DFT results

| Crystal | Space group | Case | Method | Remark | Result | experiment |
|---|---|---|---|---|---|---|
| ordered Sn0.5Ge0.125Si0.375 | Amm2, #38 | neutral F interstitial (F_i), pure-element reservoirs, 32-atom supercell | r2SCAN | - | formation energy -2.33 eV | - |
| LaSF | P-6m2 | - | RS-DDH | - | calculated widest gap near the Fermi level 2.925 eV; calculated gap between filled and empty levels 2.925 eV | LaSF (tetragonal, PbFCl type, P4/nmm): optical gap 3.0 eV (diffuse reflectance) |
| Rb2Mo3As3 | P-6m2, #187 | Cs at the Rb position (Cs_Rb) (site 1 of 2), site fraction 1/8 | PBEsol | - | substitution energy -0.12 eV | - |
| Co4AlSi3Ge4 | I-42m | - | vdW-DF3-opt2 | - | calculated band gap 0.00 eV | - |
| CdSn2As2(11-20) surface | R-3m, #166 | 6.1 Å thick layer | PBEsol | - | work function 4.20 eV | - |
| Ga6P2As3Sb | Pm, #6 | Pb at the Ga position (Pb_Ga) (next to 1 As and 3 P), site fraction 1/12 | SOGGA | doubtful: it includes the strain energy of another functional's geometry | substitution energy 1.65 eV | - |
| SrLa2Cu6 | P6/mmm | (10-10) surface, 19.1 Å film | AM05 | - | work function 2.90 eV | - |
| Ti6PdAu | Pm-3, #200 | - | HSE06 | - | density of states within about 0.4 eV of the Fermi level 0.805 states/eV per atom | - |